Computed values

| Compound | Space group | Method | Remark | Result | observed |
|---|---|---|---|---|---|
| Rh2La3CaSi2 | P1 | r2SCAN meta-GGA | - | crystallographic density Dx 5.982 g/cm3; average nearest-neighbour interatomic distance 2.636 angstrom; a-axis lattice constant 6.969 angstrom; cell parameter along the b axis 7.059 angstrom; c-axis length 9.188 angstrom; mean distance between the rhodium site and the 2 closest atoms 2.457 angstrom | - |
| ruthenium diselenide | P42/mnm | r2SCAN meta-GGA | doubtful | crystallographic density Dx 7.058 g/cm3 | RuSe2 (pyrite, Pa-3): density = 8.25 g/cm³ |
| Mn2SbBi | R-3m | r2SCAN meta-GGA | - | crystallographic density Dx 7.779 g/cm3; average nearest-neighbour interatomic distance 2.841 angstrom; a-axis lattice constant 4.059 angstrom; c-axis length 19.77 angstrom; mean distance between the manganese site and the 6 closest atoms 2.866 angstrom | - |
| Ag3Hg4 | I4/mmm | r2SCAN meta-GGA | - | crystallographic density Dx 13.03 g/cm3; average nearest-neighbour interatomic distance 2.993 angstrom; a-axis lattice constant 3.167 angstrom; c-axis length 28.60 angstrom; mean first-shell distance ⟨R⟩ for the Hg site 3.126 angstrom | - |
| Y3Mg4Al2 | C2/m | r2SCAN meta-GGA | - | crystallographic density Dx 3.164 g/cm3; average nearest-neighbour interatomic distance 2.960 angstrom; a-axis lattice constant 11.02 angstrom; cell parameter along the b axis 4.929 angstrom; c-axis length 9.269 angstrom; β angle of the conventional unit cell 119.4 ° | - |
| GaAsO4 | P21/c | r2SCAN meta-GGA | - | crystallographic density Dx 6.062 g/cm3; average nearest-neighbour interatomic distance 1.836 angstrom; a-axis lattice constant 5.301 angstrom; cell parameter along the b axis 4.451 angstrom; c-axis length 5.274 angstrom; β angle of the conventional unit cell 113.3 ° | GaAsO4 (hexagonal, P3121): density = 4.2 g/cm³ (calculated from X-ray cell) |
| GeSi9C2 | P3m1 | r²SCAN+rVV10 | - | crystallographic density Dx 2.693 g/cm3; average nearest-neighbour interatomic distance 2.167 angstrom; a-axis lattice constant 3.734 angstrom; c-axis length 17.84 angstrom; mean distance between the germanium site and the 4 closest atoms 2.345 angstrom | - |
| FeMnNi2 | Pmm2 | GGA-PBEsol | - | crystallographic density Dx 8.879 g/cm3; average nearest-neighbour interatomic distance 2.442 angstrom; a-axis lattice constant 3.468 angstrom; cell parameter along the b axis 3.547 angstrom; c-axis length 10.41 angstrom | - |
| C16H11BrO | P1 | r²SCAN+D3(BJ) | - | crystallographic density Dx 1.677 g/cm3; average nearest-neighbour interatomic distance 1.174 angstrom; a-axis lattice constant 3.858 angstrom; cell parameter along the b axis 6.470 angstrom; c-axis length 12.29 angstrom; mean first-shell distance ⟨R⟩ for the Br site 1.896 angstrom | - |
| BiSb3As4Te4 | Cm | r²SCAN+D3(BJ) | - | crystallographic density Dx 6.284 g/cm3; average nearest-neighbour interatomic distance 2.673 angstrom; a-axis lattice constant 21.51 angstrom; cell parameter along the b axis 5.856 angstrom; c-axis length 6.014 angstrom; β angle of the conventional unit cell 105.0 ° | - |
| In2Al4N5As | P3m1 | r2SCAN meta-GGA | - | crystallographic density Dx 4.861 g/cm3; average nearest-neighbour interatomic distance 1.960 angstrom; a-axis lattice constant 3.370 angstrom; c-axis length 16.76 angstrom; mean first-shell distance ⟨R⟩ for the In site 2.128 angstrom | - |
| Ni5Co2Ru2 | C2/m | GGA-PBEsol | - | crystallographic density Dx 10.23 g/cm3; average nearest-neighbour interatomic distance 2.471 angstrom; a-axis lattice constant 10.62 angstrom; cell parameter along the b axis 3.529 angstrom; c-axis length 5.609 angstrom; β angle of the conventional unit cell 108.8 ° | - |
| magnesium sulfide | P42/mnm | HSE06 hybrid DFT | - | crystallographic density Dx 1.981 g/cm3; average nearest-neighbour interatomic distance 2.430 angstrom; a-axis lattice constant 6.827 angstrom; c-axis length 4.055 angstrom; mean distance between the magnesium site and the 4 closest atoms 2.449 angstrom | MgS (cubic, Fm-3m): density = 2.68 g/cm³ (theoretical density) |
| Al7P2As3Sb2 | R3m | r2SCAN meta-GGA | - | crystallographic density Dx 3.564 g/cm3; average nearest-neighbour interatomic distance 2.452 angstrom; a-axis lattice constant 4.070 angstrom; c-axis length 70.06 angstrom; mean distance between the aluminum site and the 4 closest atoms 2.498 angstrom | - |
| copper(II) sulfide | R3m | r2SCAN meta-GGA | - | crystallographic density Dx 4.604 g/cm3; average nearest-neighbour interatomic distance 2.234 angstrom; a-axis lattice constant 3.604 angstrom; c-axis length 27.58 angstrom; mean distance between the sulfur site and the 4 closest atoms 2.239 angstrom | CuS (covellite, P63/mmc): density = 4.602 g/cm³ (calculated from unit cell) |
| AuSrAs | P63/mmc | r2SCAN meta-GGA | - | crystallographic density Dx 8.020 g/cm3; average nearest-neighbour interatomic distance 2.846 angstrom; a-axis lattice constant 4.487 angstrom; c-axis length 8.537 angstrom; mean distance between the arsenic site and the 3 closest atoms 2.591 angstrom | - |
| PdFe3Sc4 | Cmmm | r2SCAN meta-GGA | - | crystallographic density Dx 5.469 g/cm3; average nearest-neighbour interatomic distance 2.738 angstrom; a-axis lattice constant 6.778 angstrom; cell parameter along the b axis 12.43 angstrom; c-axis length 3.270 angstrom; mean distance between the iron site and the 8 closest atoms 2.824 angstrom | - |
| GePb10C3 | R3m | rev-vdW-DF2 | - | crystallographic density Dx 9.404 g/cm3; average nearest-neighbour interatomic distance 2.673 angstrom; a-axis lattice constant 3.686 angstrom; c-axis length 98.16 angstrom; mean first-shell distance ⟨R⟩ for the Pb site 3.163 angstrom | - |
| C26H12Se8 | P-1 | rVV10 | - | crystallographic density Dx 2.535 g/cm3; average nearest-neighbour interatomic distance 1.320 angstrom; a-axis lattice constant 6.395 angstrom; cell parameter along the b axis 13.52 angstrom; c-axis length 15.27 angstrom; mean distance between the selenium site and the 2 closest atoms 1.904 angstrom | - |
| In3AlP2Sb2 | Cm | r2SCAN meta-GGA | - | crystallographic density Dx 4.911 g/cm3; average nearest-neighbour interatomic distance 2.564 angstrom; a-axis lattice constant 14.39 angstrom; cell parameter along the b axis 4.304 angstrom; c-axis length 7.509 angstrom; β angle of the conventional unit cell 100.2 ° | - |
| TlSc3 | Pm-3m | GGA-PBEsol | - | crystallographic density Dx 6.328 g/cm3; average nearest-neighbour interatomic distance 3.157 angstrom; a-axis lattice constant 4.465 angstrom; mean distance between the thallium site and the 12 closest atoms 3.157 angstrom | - |
| Cd3ZnSeTe3 | R3m | r2SCAN meta-GGA | - | crystallographic density Dx 5.602 g/cm3; average nearest-neighbour interatomic distance 2.722 angstrom; a-axis lattice constant 4.479 angstrom; c-axis length 44.26 angstrom; mean distance between the zinc site and the 4 closest atoms 2.652 angstrom | - |
| InGeP | P63mc | r2SCAN meta-GGA | - | crystallographic density Dx 5.515 g/cm3; average nearest-neighbour interatomic distance 2.620 angstrom; a-axis lattice constant 3.679 angstrom | - |
| In5AgAuPd5 | Cm | GGA-PBEsol | - | crystallographic density Dx 9.769 g/cm3; average nearest-neighbour interatomic distance 2.733 angstrom; a-axis lattice constant 9.532 angstrom; cell parameter along the b axis 5.591 angstrom; c-axis length 9.001 angstrom; β angle of the conventional unit cell 90.57 ° | - |